compound; space group; method; volume [Å³/atom]
Si5P6O25; R-3; PBE; 12